GaYCO (R-3m) | GGA-PBEsol | electron effective mass m* 0.54 m0
AlO (Imm2) | r²SCAN | volume per atom 14.6 Å³ per atom
TaGaBa2O6 (Fm-3m) | LC-ωPBE | theoretical lowest direct bandgap 11.09 eV
VRbOBr3Cl (P1) | r²SCAN | Voigt–Reuss–Hill shear modulus 5.62 GPa | isotropic Young's modulus in the Voigt–Reuss–Hill (VRH) scheme 14.16 GPa | maximum zone-centre vibrational frequency of the computational cell 1053 cm⁻¹ | ΔE_mix vs. C2 RbVOBr4 and C2 RbVOCl4 -1.265 meV/atom | Poisson's ratio (Voigt–Reuss–Hill average) 0.261 | isotropic aggregate VP 2.215 km/s
GaCu2ScO4 (P-3m1), external pressure of 4 GPa | AM05 | volume per atom 11.5 Å³ per atom
Zn4Mg2Se4STe (P1) | GGA-PBEsol | isotropic aggregate VP 4.349 km/s | speed of sound (shear waves, polycrystal) 2.180 km/s | Debye temperature from elastic wave velocities 252.7 K
CuAgO2 (Pmmm) | LDA (remark: doubtful: it includes the strain energy of another functional's geometry) | E_form -0.57 eV per atom
ordered Rb2S0.5Se0.5 (P4/mmm) | WC (remark: without LO-TO splitting) | highest-frequency Γ mode without LO–TO splitting 157 cm⁻¹
SrRa4O5 (I4/m) | PET-MAD-S 1.6 (machine-learned potential) | volume per atom 22.3 Å³ per atom
erbium oxide fluoride (P4/nmm) | SOGGA | magnetic moment 1.00 Bohr magnetons per atom
nickel(II) metavanadate (C2/m) | GGA-PBEsol (remark: without LO-TO splitting) | highest-frequency Γ mode without LO–TO splitting 962 cm⁻¹
SnThNa2S4 (P2/m) | r2SCAN+SOC | electron effective mass m* 0.98 m0
NiAs-type BaO (P63/mmc) | GGA-PBEsol (remark: doubtful: two programs disagree under PBEsol) | directionally averaged linear coefficient of thermal expansion (CTE) at 300 K 15.65 ×10⁻⁶ K⁻¹ [lab value: BaO (Fm-3m): linear thermal expansion coefficient 12.8 10⁻⁶/K]
hexagonal magnesium boronitride | MACE-MPA-0 (machine-learned potential) | E_form -0.93 eV per atom
ordered Zr0.5Ti0.5Se2 (P2/m), (100)-plane biaxial strain: -3% | PBEsol+DMFT | largest lasting magnetic moment of any d shell in the paramagnetic regime 0.061 μ_B | largest instantaneous d-electron local moment 1.469 μ_B | QP mass enhancement 1.062
Mo2WSi6 (C222) | GGA-PBEsol | volume per atom 13.3 Å³ per atom